Computed values

| crystal | symmetry | system | method | remark | result |
|---|---|---|---|---|---|
| monoclinic Be1 Hg1 S2 | No. 8 | - | DFT-PBEsol | without LO-TO splitting | highest phonon wavenumber at q = 0 (without LO–TO splitting) 555 1/cm |
| trigonal C1 N2 O2 Y2 | No. 164 | biaxially strained by +3% in the (0001) plane, cell otherwise fixed | DFT-HSE06 | - | calculated smallest valence-to-conduction band gap at the same k-point 4.966 eV |